Calculated properties

| Formula | Symmetry | Functional | N(E) within ~0.2 eV of E_F [states/eV per atom] | Average v_F [10⁵ m/s] |
|---|---|---|---|---|
| MgScAuCu | F-43m, no. 216 | BEEF-vdW | 0.653 | 5.332 |